Computed values

Formula  System  Method  Remark  ΔBE(Al 2p3/2) vs. the substrate peak [eV]
bare α-Al$_2$O$_3$ (0001) substrate  surface Al atom (bonded to 3 O, and to O of the adsorbate; 0.3 Å above the adsorbate-free surface's top heavy atom) beside intact adsorbed MoOCl4, surface concentration Γ = 0.73 nm⁻²  PBEsol ΔSCF on r2SCAN+rVV10 geometries  its lab check passed, but had no case like this; partly dissociated, with a bond stretched by over 18%; a bond of the surface opens  0.18